Simulation summary

[DFT-LDA] Cs2NbSeCl5 in I4mm, (100) surface, 10.9 Å film (remark: doubtful: it includes the strain energy of another functional's geometry): surface energy per unit area = 0.12 J m⁻²
[r2SCAN meta-GGA] rhombohedral SrPtO3(11-20) surface in R-3, 11.1 Å film: surface energy per unit area = 1.09 J m⁻²
[BEEF-vdW] hexagonal TiPd2In(10-10) surface in P6_3/mmc, 11.4 Å film (remark: doubtful: it includes the strain energy of another functional's geometry): surface energy per unit area = 1.47 J m⁻²
[vdW-DF2] tetragonal Ir3Si(1 0 1) surface in I4/mcm, 10.9 Å film (remark: doubtful: it includes the strain energy of another functional's geometry): surface energy per unit area = 1.73 J m⁻²
[DFT (PBEsol)] orthorhombic IrGa2O6(0 0 1) surface in Pnnm, 12.5 Å film: surface energy per unit area = 1.49 J m⁻²
[HSE06 hybrid DFT] tetragonal Ga5As2Sb3(1 0 0) surface in I-4m2, 6.3 Å film: surface energy per unit area = 0.59 J m⁻²
[vdW-DF2] tetragonal LaIrRhSnP(1 0 0) surface in P4/nmm, 4.1 Å film (remark: doubtful: it includes the strain energy of another functional's geometry): surface energy per unit area = 0.62 J m⁻²
[r2SCAN meta-GGA] Mg6SSe5 in C2/m, (010) surface, 17.2 Å film: surface energy per unit area = 0.80 J m⁻²
[HSE03] monoclinic Ni2Al5(0 0 1) surface in C2/c, 16.5 Å film (remark: doubtful: it includes the strain energy of another functional's geometry): surface energy per unit area = 1.70 J m⁻²
[N12-SX] InGa3Al2N6 in P31m, (10-10) surface, 9.6 Å film (remark: doubtful: it includes the strain energy of another functional's geometry): surface energy per unit area = 2.05 J m⁻²
[r2SCAN meta-GGA] CdSnS2 in P63mc, (11-20) surface, 9.9 Å film: surface energy per unit area = 0.16 J m⁻²
[r2SCAN meta-GGA] Cu2InSn in Pmmn, (001) surface, 7.1 Å film: surface energy per unit area = 0.89 J m⁻²
[r2SCAN meta-GGA] Mn2CoZn in P4mm, (110) surface, 4.0 Å film (remark: doubtful: it includes the strain energy of another functional's geometry): surface energy per unit area = 1.32 J m⁻²
[HSE06 hybrid DFT] orthorhombic MgPb2SSe2(0 1 0) surface in Imm2, 5.9 Å film: surface energy per unit area = 0.09 J m⁻²
[DFT (PBEsol)] YMn2Ge2 in I4/mmm, (100) surface, 3.9 Å film: surface energy per unit area = 1.87 J m⁻²
[PET-OMat-S (machine-learned potential)] monoclinic Pd5Ag2(0 0 1) surface in C2/c, 10.7 Å film: surface energy per unit area = 1.41 J m⁻²
[r2SCAN+rVV10] trigonal RbCoBiCl6(11-20) surface in P312, 13.4 Å film (remark: doubtful: it includes the strain energy of another functional's geometry): surface energy per unit area = 0.22 J m⁻²
[HSE06 hybrid DFT] MgScZnIn in F-43m, (110) surface, 16.8 Å film (remark: doubtful: it includes the strain energy of another functional's geometry): surface energy per unit area = 0.89 J m⁻²
[r2SCAN meta-GGA] hexagonal chromium monogermanide(10-10) surface in P6/mmm, 14.3 Å film: surface energy per unit area = 1.87 J m⁻²
[MACE-MPA-0 (machine-learned potential)] NiAuSnSb in P3m1, (11-20) surface, 8.2 Å film: surface energy per unit area = 0.66 J m⁻²
[HSE06 hybrid DFT] cubic HfFePtAl(1 1 0) surface in F-43m, 8.7 Å film (remark: doubtful: it includes the strain energy of another functional's geometry): surface energy per unit area = 1.31 J m⁻²
[vdW-DF3-opt2] orthorhombic Y2ScInN4(1 1 0) surface in Pmm2, 8.4 Å film (remark: doubtful: it includes the strain energy of another functional's geometry): surface energy per unit area = 2.27 J m⁻²
[BEEF-vdW] rhombohedral Ta2RuCoSi2(11-20) surface in R-3m, 7.8 Å film (remark: doubtful: it includes the strain energy of another functional's geometry): surface energy per unit area = 1.99 J m⁻²
[MACE-MPA-0 (machine-learned potential)] LuAlSi in Cmcm, (100) surface, 7.9 Å film: surface energy per unit area = 1.21 J m⁻²
[r2SCAN meta-GGA] hexagonal pentacopper silicide(10-10) surface in P-62m, 11.4 Å film: surface energy per unit area = 1.65 J m⁻²
[HSE06 hybrid DFT] rhombohedral InGa3AsSb3(11-20) surface in R3m, 10.8 Å film (remark: doubtful: it includes the strain energy of another functional's geometry): surface energy per unit area = 0.42 J m⁻²
[DFT (PBEsol)] BeZnSe2 in Pmc21, (010) surface, 6.6 Å film: surface energy per unit area = 0.44 J m⁻²
[HSE06 hybrid DFT] tetragonal MgZr5Zn4(1 0 1) surface in P4/mmm, 9.7 Å film (remark: doubtful: it includes the strain energy of another functional's geometry): surface energy per unit area = 1.79 J m⁻²
[r2SCAN meta-GGA] tetragonal Au3InSb2(1 0 0) surface in I4/mmm, 5.9 Å film: surface energy per unit area = 0.64 J m⁻²
[HSE06 hybrid DFT] monoclinic Mg2La3In4(1 1 0) surface in C2/m, 9.0 Å film (remark: doubtful: it includes the strain energy of another functional's geometry): surface energy per unit area = 0.82 J m⁻²
[BEEF-vdW] Hf3SiC in Cmcm, (110) surface, 9.7 Å film (remark: doubtful: it includes the strain energy of another functional's geometry): surface energy per unit area = 2.56 J m⁻²
[PET-OMat-S (machine-learned potential)] Ti2NbC2N in I4mm, (110) surface, 13.0 Å film: surface energy per unit area = 1.19 J m⁻²